The (001) surface of Sc7Si2Te2 (space group Imm2) (ending in 2 Sc over Sc and, on the other side, ending in Te over 2 Sc) was studied in r2SCAN, where its averaged surface energy E_surf equals 0.99 J/m2 and its mean direction-averaged surface stress (tensile positive) equals 1.6 N/m.
The (100) surface of Sr3Cu2Ga4 (space group C2/m) (ending in Cu over Ga and, on the other side, ending in Sr over Ga) was studied in r2SCAN, where its averaged surface energy E_surf equals 0.84 J/m2 and its mean direction-averaged surface stress (tensile positive) equals 0.0 N/m.
Within r2SCAN, La2Sn2O7(331) (space group Fd-3m) (top layer O, then O and La3SnO4 and, on the other side, top layer 2 O, then O) is found to have an averaged surface energy E_surf of 1.42 J/m2 and a mean direction-averaged surface stress (tensile positive) of 1.2 N/m.
The (110) surface of LaFe4Sb12 (space group Im-3) (ending in half a plane of Sb over Fe2Sb2 and, on the other side, ending in half a plane of Sb over Sb) was studied in r2SCAN, where its averaged surface energy E_surf equals 0.84 J/m2 and its mean direction-averaged surface stress (tensile positive) equals 0.0 N/m.
CsCl-type TaW(100) (top layer Ta, then W and, on the other side, top layer W, then Ta) was studied in r2SCAN, where its averaged surface energy E_surf equals 3.81 J/m2 and its mean direction-averaged surface stress (tensile positive) equals 0.9 N/m.
Y3Mg3Ir2Pd(0001) (space group P-62m) (top layer Mg3Ir2, then Y3Pd and, on the other side, top layer Y3Pd, then Mg3Ir2) was studied in r2SCAN, where its averaged surface energy E_surf equals 1.28 J/m2 and its mean direction-averaged surface stress (tensile positive) equals 1.3 N/m.
Ba2Sr3InAl5(0001) (space group P-6m2) (top layer SrIn, then Ba and, on the other side, top layer Ba, then Al) was studied in r2SCAN, where its averaged surface energy E_surf equals 0.54 J/m2 and its mean direction-averaged surface stress (tensile positive) equals 0.4 N/m.
half-Heusler ScNiSb(100) (top layer Ni, then ScSb and, on the other side, top layer ScSb, then Ni) was studied in r2SCAN, where its averaged surface energy E_surf equals 1.57 J/m2 and its mean direction-averaged surface stress (tensile positive) equals 0.5 N/m.
Within r2SCAN, GaAl3O6(0001) (space group R-3) (top layer Al, then 3 O, Al and Al and, on the other side, top layer Ga, then 3 O) is found to have an averaged surface energy E_surf of 1.52 J/m2, an occupied surface-state level above the bulk VBM of 0.13 eV, an E_CBM − ESS (lowest unoccupied surface state) of 1.25 eV and a mean direction-averaged surface stress (tensile positive) of -3.5 N/m.
The (02-21) surface of YCo12B6 (space group R-3m) (ending in Y over 2 Co and, on the other side, ending in 2 Co over Co2B) was studied in r2SCAN, where its averaged surface energy E_surf equals 2.42 J/m2 and its mean direction-averaged surface stress (tensile positive) equals 1.8 N/m.
ZrTi3Sb4(11-20) (space group R3) (top layer a half-occupied layer of Sb, then TiSb and, on the other side, top layer a half-occupied layer of Sb, then Sb and ZrSb) was studied in r2SCAN, where its averaged surface energy E_surf equals 1.14 J/m2 and its mean direction-averaged surface stress (tensile positive) equals 2.2 N/m.
Within r2SCAN, Rh8Zn5B4(110) (space group Cmmm) (top layer B, then Rh and, on the other side, top layer Zn, then Rh) is found to have an averaged surface energy E_surf of 1.86 J/m2 and a mean direction-averaged surface stress (tensile positive) of 1.9 N/m.